[rev-vdW-DF2] Co(CO)3(NO)_ad → Co(CO)3_ad + NO_ad on O-precovered CoSi2(111) (Si-term., 2.7 O_ad/nm²), 1.12 nm² cell (remark: the surface itself rearranges; DFT didn't follow the whole path): transition-state Co–N bond length for the bond being broken = 1.70 Å, abs(ν_imag) at the TS, rigid slab = 180 1/cm, net Bader charge of the adsorbate at the transition state = -0.38 e, ZPE correction to Ea,fwd = -0.05 eV
[rev-vdW-DF2] step Co(CH3NC(CH3)NCH2)* → Co* + CH3NC(CH3)NCH2* on the (100) face of CoSi, Co/Si-terminated: transition-state Co–N bond length for the bond being broken = 2.08 Å, abs(ν_imag) at the TS, rigid slab = 52 1/cm, net Bader charge of the adsorbate at the transition state = -1.02 e, ZPE correction to Ea,fwd = -0.02 eV